First-principles data

With PBE+D3(BJ), we obtain for the (100) surface of CsKH2F4 [I422] (5.9 Å film) (remark: doubtful: it includes the strain energy of another functional's geometry) a γ_surf of 0.19 J/m2.

Calculations on a (101̄0)-oriented surface of 1T-PdTe₂ (14.2 Å film) with RPBE (remark: doubtful: it includes the strain energy of another functional's geometry) yield a γ_surf of 0.15 J/m2.

With SevenNet-0 (machine-learned potential), we obtain for a (112̄0)-oriented surface of hexagonal ordered Hf₀.₅Ti₀.₅N [P6̄m2, hexagonal] (7.6 Å film) a γ_surf of 2.27 J/m2.

Calculations on a (101)-oriented surface of khatyrkite (CuAl₂) (7.5 Å film) with PBEsol yield a γ_surf of 1.30 J/m2.

Calculations on a (112̄0)-oriented surface of rhombohedral AlGa₂B₂P₅ [R3m, rhombohedral] (3.6 Å film) with PBE yield a γ_surf of 0.40 J/m2.

Calculations on the (100) surface of Ga2AlNAs2 [Imm2] (5.6 Å film) with PBE (remark: doubtful: it includes the strain energy of another functional's geometry) yield a γ_surf of 0.70 J/m2.

Calculations on a (100)-oriented surface of orthorhombic PtSi [Pnma, orthorhombic] (5.7 Å film) with PBE yield a γ_surf of 1.43 J/m2.

Calculations on the (001) surface of TiGe2O6 [C2] (17.3 Å film) with r2SCAN+rVV10 (remark: doubtful: it includes the strain energy of another functional's geometry) yield a γ_surf of 0.90 J/m2.